InAl3AsSb3 (space group R3m) by HSE06 hybrid DFT → bulk modulus K 56 GPa
Sn2SSeTe2 (space group C2) by GGA-PBEsol → bulk modulus K 17 GPa